DFT results

Q: What does SG4 give for GaAlPt2Rh in Cmmm?
A: The density of states within about 0.2 eV of the Fermi level is 0.244 states/eV per atom.

Task: estimate the BEEF-vdW result for CuCa2Ge2 in C2/m.
Answer: density of states within about 0.2 eV of the Fermi level 0.327 states/eV per atom

Q: What does DFT (PBEsol) give for RhMgSr2O6 in R-3 (remark: doubtful: a missing or small moment may come from starting with too little spin, or none)?
A: The density of states within about 0.2 eV of the Fermi level is 0.730 states/eV per atom.

Q: What does OFR2 give for PtRh3Al4 in Im-3m (on the lattice of PtNi3Al4)?
A: The density of states within about 0.2 eV of the Fermi level is 0.491 states/eV per atom.

Q: What does WC give for ZnPdLa2As2O2 in P-4m2?
A: The density of states within about 0.2 eV of the Fermi level is 0.442 states/eV per atom.

Q: What does DFT-LDA give for Ir2AgRu4 in Imm2 (at 2 GPa)?
A: The density of states within about 0.2 eV of the Fermi level is 0.986 states/eV per atom.

Q: What does LAK give for AgIr5 in P4/mmm (in the Ir5Cu lattice)?
A: The density of states within about 0.2 eV of the Fermi level is 0.826 states/eV per atom.

Q: What does PBEsol+SOC give for Sn2CdNa6 in C2/m (at p = 4 GPa)?
A: The density of states within about 0.2 eV of the Fermi level is 0.167 states/eV per atom.